Within r²SCAN, the (131) face of BaBiO5N in Cm, No. 8 is found to have a surface energy of 0.4 J/m2.
Within r²SCAN, the (112) surface of TiRh in P4/mmm is found to have a work function of 3.7 eV.
A neutral Ti vacancy in ZrTi2O6 in P1 (Ti-rich) was studied in r²SCAN, where its formation energy equals 13.5 eV.
the Hf-Nb-Al compound Hf2NbAl in Cmcm, No. 63 was studied in RPBE (remark: −2.72 eV on another face), where its adsorption energy of CO by RPBE equals -2.253 eV.